compound & theory & remark & result \\
\hline
AgGaS$_{2}$ (103)/AgGaSe$_{2}$ (103) heterostructure & r2SCAN+rVV10 with HSE06 band edges & not checked against measurements & valence band offset ΔE$_{v}$ (positive if lower in AgGaSe$_{2}$) -0.46 eV; conduction band offset ΔE$_{c}$ (positive if lower in AgGaSe$_{2}$) 0.43 eV \\
GeS (001)/InSb (110) heterostructure & r2SCAN+rVV10 with HSE06 band edges & - & valence band offset ΔE$_{v}$ (positive if lower in InSb) -0.30 eV; conduction band offset ΔE$_{c}$ (positive if lower in InSb) 1.30 eV \\
InSe (0001) (P-6m2)/CaMg$_{2}$N$_{2}$ (0001) heterostructure & r2SCAN+rVV10 with HSE06 band edges & - & valence band offset ΔE$_{v}$ (positive if lower in CaMg$_{2}$N$_{2}$) -0.78 eV; conduction band offset ΔE$_{c}$ (positive if lower in CaMg$_{2}$N$_{2}$) -2.99 eV \\
CuAlTe$_{2}$ (110)/InGaAs$_{2}$ (112) [zincblende (110)] heterostructure, fit 2 & r2SCAN+rVV10 with dielectric-dependent hybrid r2SCAN band edges & not checked against measurements & valence band offset ΔE$_{v}$ (positive if lower in InGaAs$_{2}$) -0.06 eV; conduction band offset ΔE$_{c}$ (positive if lower in InGaAs$_{2}$) 1.58 eV \\
ThOTe (001)/Si (100) heterostructure & r2SCAN+rVV10 with HSE06 band edges & - & valence band offset ΔE$_{v}$ (positive if lower in Si) -0.42 eV; conduction band offset ΔE$_{c}$ (positive if lower in Si) -1.00 eV \\
Nd$_{2}$O$_{2}$Se (01-11)/AlInN$_{2}$ (100) [wurtzite (11-20)] heterostructure & r2SCAN+rVV10 with HSE06 band edges & 4f levels left out & valence band offset ΔE$_{v}$ (positive if lower in AlInN$_{2}$) 0.43 eV; conduction band offset ΔE$_{c}$ (positive if lower in AlInN$_{2}$) 0.90 eV \\
cubic CuI (100)/ZnTe (100) heterostructure, fit 2 & r2SCAN+rVV10 with dielectric-dependent hybrid r2SCAN band edges & not checked against measurements & valence band offset ΔE$_{v}$ (positive if lower in ZnTe) 0.31 eV; conduction band offset ΔE$_{c}$ (positive if lower in ZnTe) 0.94 eV \\
P-4m2 AlGaAs2(100) [zincblende (110)] on P-4m2 Si3Ge(112) [diamond structure (110)], fit 2 & r2SCAN+rVV10 with HSE06 band edges & not checked against measurements & valence band offset ΔE$_{v}$ (positive if lower in Si$_{3}$Ge) -0.48 eV; conduction band offset ΔE$_{c}$ (positive if lower in Si$_{3}$Ge) 0.45 eV \\